Computed values

m-HfO2, complex formed by a niobium substitutional on hafnium and the oxygen self-interstitial, charge 0, spin 1/2, about C1 symmetry, nucleus: O with 3 Hf at 2.04 to 2.16 Å, 2.55 Å from the atom with the most spin by PBEsol on HSE06 geometries (remark: this charge is never the stable one) => ¹⁷O Fermi contact term -5.95 MHz, A_dip(¹⁷O) (A∥ = A_iso + 2A_dip) -6.69 MHz, ¹⁷O NQCC 0.59 MHz, ∫(ρ↑ − ρ↓) dV over the atom's Voronoi cell 0.041 electrons
monoclinic ZrO2, complex formed by a silicon substitutional on zirconium and the oxygen self-interstitial, charge -1, spin 1/2, about C1 symmetry, nucleus: O with 1 Si at 1.63 Å and 1 Zr at 2.26 Å, part of the defect and with the most spin by r2SCAN on HSE06 geometries (remark: this charge is never the stable one; in a test radical the isotropic part was over 25% off the all-electron value) => ¹⁷O Fermi contact term -111 MHz, A_dip(¹⁷O) (A∥ = A_iso + 2A_dip) -77.6 MHz